Computed values

Mg3NiSi3 in C2/m by isotropic Eliashberg theory in r²SCAN => r2SCAN superconducting transition temperature from isotropic Eliashberg theory including any spin-orbit correction 0.4 K